First-principles data

crystal; space group; functional; formation energy referenced to the Imm2 phases of In4GaSb5 and In4GaAs5 [meV atom⁻¹]
ordered In0.8Ga0.2Sb0.6As0.4; Cm, #8; DFT-PBEsol; 9.823
ordered In0.8Ga0.2Sb0.2As0.8; Imm2, #44; DFT-PBEsol; 1.865
ordered In0.8Ga0.2Sb0.4As0.6; Cm, #8; DFT (LDA); 8.852